{"compound": "SrRhGe₃", "space_group": "I4mm, no. 107", "system": "at 300 K", "method": "r2SCAN meta-GGA", "cubic forces at classical thermal displacements percent of harmonic": 20, "four phonon percent of heat carrying phonons scattering": 8, "tunnelling percent of conductivity": 3}
{"compound": "ScO2", "space_group": "C2/m", "system": "at 300 K", "method": "r2SCAN meta-GGA", "frequency below which heat is carried (50%) [cm-1]": 148, "frequency below which heat is carried (90%) [cm-1]": 313}